When Ti2PtNiGe2 (space group R3m) (+2% uniaxial strain along [0001], other dimensions held) is calculated with DFT-PBEsol (remark: without LO-TO splitting), the highest Γ-point phonon frequency is 284 1/cm. When CuCNO (space group P63mc) is calculated with DFT-PBEsol (remark: without LO-TO splitting), the highest Γ-point phonon frequency is 2394 1/cm. We ran HISS on SnCd4Se2Te3 (space group R3m) and found that its calculated band-gap energy is 0.0 eV. When CaMg2CdO4 (space group Cmmm) is calculated with DFT-PBEsol, the low-frequency dielectric constant is 32.